Simulation summary

Calculations on wurtzite SiGe [P63mc] with PBEsol yield a structural energy difference relative to the I-4m2 form of -185.7 meV atom⁻¹.

Calculations on zinc-blende SnGe with GFN1-xTB (tight binding) yield a structural energy difference relative to the I-4m2 form of 135.3 meV atom⁻¹.